Computed values

Within r2SCAN meta-GGA, melt-quenched amorphous indium aluminum gallium oxide (Al/(In+Al+Ga) = 0.28, Ga/(In+Al+Ga) = 0.27) (remark: a learned potential made the glass) is found to have a zero-frequency dielectric constant of 11.875.
Within r²SCAN with HSE06's shift, melt-quenched amorphous HfNbOx (Hf:Nb = 70:30) (remark: a learned potential made the glass) is found to have a calculated Tauc bandgap Eg of 4.258 eV and a refractive index at a wavelength of 633 nm of 2.151.
Within r²SCAN+rVV10, melt-quenched amorphous AlSiOx (Al:Si = 91:9) (remark: a learned potential made the glass; this method failed its lab check; its conductivities tend to be low) is found to have a κAF(300 K) of 1.52 W/(m K) and a Dth at 300 K of 0.617 mm²/s.
melt-quenched amorphous AsSe (atomic ratio As:Se = 50:50) was studied in r2SCAN meta-GGA (remark: a learned potential made the glass), where its zero-frequency dielectric constant equals 11.987.
Within r2SCAN meta-GGA, a substitutional La impurity at the Si site in melt-quenched amorphous SiNO (atomic ratio Si:N:O = 40:40:20) (⟨…⟩ over sites) (remark: the same calculation in HSE06 failed its lab check in oxides; a learned potential made the glass) is found to have a (0/-) defect level above the top of the valence band of 0.37 eV.
Within r²SCAN+rVV10, melt-quenched amorphous Ge–Sb–Se (7 at.% Ge, 25 at.% Sb and 68 at.% Se) (remark: a learned potential made the glass; this method failed its lab check; its conductivities tend to be low) is found to have an Allen–Feldman κ at 100 K of 0.136 W/(m K), an Allen–Feldman κ at 150 K of 0.144 W/(m K), an Allen–Feldman κ at 200 K of 0.147 W/(m K), an Allen–Feldman κ at 250 K of 0.148 W/(m K), an Allen–Feldman κ at 400 K of 0.150 W/(m K) and an Allen–Feldman κ at 500 K of 0.150 W/(m K).
Within r²SCAN+rVV10, melt-quenched amorphous Si-Ba-O-N (cation ratio Si:Ba = 75:25, N/(N+O) = 0.51) (remark: a learned potential made the glass) is found to have a density ρ of 3.65 g cm⁻³.
melt-quenched amorphous Ga–Si–Se (8 at.% Ga, 17 at.% Si and 75 at.% Se) was studied in r²SCAN+D3 (remark: a learned potential made the glass), where its energy of formation per atom equals -0.285 eV atom⁻¹.
Within r2SCAN meta-GGA, a-W–Ta–Ir (54 at.% W, 38 at.% Ta and 8 at.% Ir) (remark: a learned potential made the glass; some cells are partly ordered; this method failed its lab check) is found to have a κ_tot at 100 K of 2.12 W/(m K), a κ_tot at 150 K of 3.01 W/(m K), a κ_tot at 200 K of 3.88 W/(m K), a κ_tot at 250 K of 4.75 W/(m K), a κ_tot at 400 K of 7.40 W/(m K) and a κ_tot at 500 K of 9.17 W/(m K).
Within r2SCAN meta-GGA, an interstitial Cl atom in melt-quenched amorphous LaSiO (atomic ratio La:Si:O = 18.2:18.2:63.6) (average over sites, Fermi level at the valence band maximum, referenced to the Cl₂ molecule) (remark: the same calculation in HSE06 failed its lab check; a learned potential made the glass) is found to have an E_f (q = +1) of -0.13 eV, an E_f (q = 0) of 0.74 eV and an E_f (q = -1) of 1.09 eV.
melt-quenched amorphous AlTiTeOx (Al:Ti:Te = 72:15:13) was studied in r²SCAN+rVV10 (remark: a learned potential made the glass), where its minimum thermal conductivity at 300 K (Cahill-Pohl model) equals 1.2 W/(m K), its Cahill–Pohl κ_min in the high-temperature limit equals 1.5 W/(m K), its longitudinal speed of sound equals 6.70 km/s and its transverse sound velocity vt equals 3.66 km/s.
melt-quenched amorphous SiBC (atomic ratio Si:B:C = 28:34:38, density 2.035 g/cm³) was studied in r²SCAN with HSE06's shift (remark: a learned potential made the glass; this method failed a lab check: refractive index), where its refractive index at a wavelength of 633 nm equals 2.865.
Within HSE06 hybrid DFT, a substitutional Sn impurity at the Al site in melt-quenched amorphous AlO (atomic ratio Al:O = 40:60) (remark: this method missed its lab check; a learned potential made the glass) is found to have a SD of vertical charge transition level from E_VBM across defect sites (q: +1 → 0) of 0.33 eV, a SD of vertical charge transition level from E_VBM across defect sites (q: 0 → +1) of 0.41 eV, a SD of vertical charge transition level from E_VBM across defect sites (q: 0 → -1) of 0.28 eV and a SD of vertical charge transition level from E_VBM across defect sites (q: -1 → 0) of 0.45 eV.
Within r²SCAN+rVV10, amorphous Ge19Sn5Se76 (remark: a learned potential made the glass; this method failed its lab check; its conductivities tend to be low) is found to have a κAF(300 K) of 0.135 W/(m K) and a Dth at 300 K of 0.107 mm²/s.
melt-quenched amorphous SnMgSiOx (Sn:Mg:Si = 59:21:20) was studied in r²SCAN+rVV10 (remark: a learned potential made the glass), where its density ρ equals 5.223 g cm⁻³, its E equals 112.865 GPa, its mean cation coordination number equals 5.347, its avg. bond length equals 1.996 Å and its ΔE_form equals -2.178 eV atom⁻¹.
a-Fe–Ga–P (69 at.% Fe, 19 at.% Ga and 12 at.% P) was studied in r2SCAN meta-GGA (remark: a learned potential made the glass; some cells are partly ordered; this method failed its lab check), where its phonon thermal conductivity at 300 K equals 0.83 W/(m K).
melt-quenched amorphous Si:H (19 at.% H, density 2.246 g/cm³) was studied in r²SCAN+rVV10 (remark: a learned potential made the glass), where its E equals 98.326 GPa, its avg. bond length equals 2.336 Å, its ΔE_form equals 0.238 eV atom⁻¹ and its pressure equals 2.918 GPa.
amorphous Al72Ge28 oxide was studied in r2SCAN meta-GGA (remark: a learned potential made the glass), where its zero-frequency dielectric constant equals 8.793.
Within r2SCAN meta-GGA, interstitial Au in amorphous ZrO2 (mean over sites, Fermi level at the valence band's top, against fcc Au) (remark: the same calculation in HSE06 failed its lab check; a learned potential made the glass) is found to have an E_f (q = +3) of -1.16 eV, an E_f (q = +2) of -0.11 eV, an E_f (q = +1) of 0.44 eV, an E_f (q = 0) of 3.44 eV and an E_f (q = -1) of 5.68 eV.
melt-quenched amorphous Ge–Te–S (19 at.% Ge, 43 at.% Te and 38 at.% S) was studied in r²SCAN+rVV10 (remark: a learned potential made the glass; the alloy has partly unmixed; this method failed its lab check; its conductivities tend to be low), where its Allen–Feldman κ at 600 K equals 0.149 W/(m K).
Within r²SCAN+rVV10, melt-quenched amorphous As–Te (19 at.% As and 81 at.% Te) (remark: a learned potential made the glass; this method failed its lab check; its conductivities tend to be low) is found to have an Allen–Feldman κ at 600 K of 0.135 W/(m K).
Within r2SCAN meta-GGA, amorphous Sb22Ge20Se43S15 (remark: a learned potential made the glass) is found to have a zero-frequency dielectric constant of 17.023.
Within r²SCAN+rVV10, amorphous Si95Al5 oxynitride with 24% N (remark: a learned potential made the glass; this method failed its lab check; its conductivities tend to be low) is found to have an Allen–Feldman κ at 600 K of 1.24 W/(m K).
An interstitial Ag atom in melt-quenched amorphous YO (atomic ratio Y:O = 40:60) was studied in HSE06 hybrid DFT (remark: this method failed its lab check; a learned potential made the glass), where its site-to-site standard deviation of the ε(+3/+2) transition level relative to the valence band maximum equals 0.15 eV, its site-to-site standard deviation of the ε(+2/+1) transition level relative to the valence band maximum equals 0.24 eV, its site-to-site standard deviation of the ε(+1/0) transition level relative to the valence band maximum equals 0.22 eV, its site-to-site standard deviation of the ε(0/-1) transition level relative to the valence band maximum equals 0.39 eV, its site-to-site standard deviation of the ε(+3/+1) transition level relative to the valence band maximum equals 0.10 eV and its site-to-site standard deviation of the ε(+1/-1) transition level relative to the valence band maximum equals 0.22 eV.